DFT results

Calculations on Ba2SrN3H3 (I4mm) (window: 50 400) with r2SCAN yield a frequency of the most intense Raman mode in the 50–400 cm⁻¹ range of 187 cm^-1, a Raman scattering efficiency of the strongest peak in the 50–400 cm⁻¹ range of 204.5 10⁻⁹ per cm and steradian, a differential Raman cross-section per unit volume summed over all non-LO lines between 50 and 400 cm⁻¹ of 474.9 10⁻⁹ per cm and steradian, a Raman area ratio A<sub>peak</sub>/A<sub>total</sub> (strongest peak within 50–400 cm⁻¹ over full spectrum) of 27 % and a highest Γ-point phonon frequency without LO–TO splitting of 3362 cm^-1.